Ni2AuCuSn4 (10-10) (P-3m1), film 7.0 angstroms in thickness | r2SCAN+rVV10 | work function φ: 4.32 eV
SrCa3Rh (0 0 1) (P-1), film 14.1 angstroms in thickness | SCAN+rVV10 | work function φ: 2.72 eV
PdGa3Sn (0 1 0) (P21/m), film 7.8 angstroms in thickness | r2SCAN+SOC | work function φ: 4.29 eV
VTc (Pm-3m), (110) surface, 6.3 Å film | v2-sregTM | work function φ: 4.88 eV
Ti5In (1 0 0) (Cmmm), film 8.2 angstroms in thickness | HSE06 | work function φ: 4.01 eV
Ir2InGa (1 1 0) (P4/mmm), film 6.3 angstroms in thickness | HSE06 | work function φ: 4.65 eV
BaSrIn (1 1 0) (F-43m), film 11.5 angstroms in thickness | r2SCAN | work function φ: 2.70 eV
Y4NbN5 (1 1 0) (I4), film 15.8 angstroms in thickness | MS-PBEl | work function φ: 2.25 eV
B8 AlP (11-20), film 5.4 angstroms in thickness | r2SCAN+D4 | work function φ: 5.69 eV
Ni8In (I4/mmm), (100) surface, 7.6 Å film | LDA | work function φ: 4.46 eV
Nb2Sn3 (1 1 0) (Cmce), film 11.2 angstroms in thickness | r2SCAN | work function φ: 4.48 eV
Y2Ni2Cu3 (1 0 0) (C2/m), film 4.4 angstroms in thickness | HSE06 | work function φ: 2.95 eV